DFT results

compound  system  method  O-H bond length within the adsorbate [Å]  O-O bond length within the adsorbate [Å]
H2O2* on CH2CHCH2-precovered Ir(111), 2.9 CH2CHCH2 nm⁻²  1.03 nm² cell  rev-vdW-DF2  1.00  1.46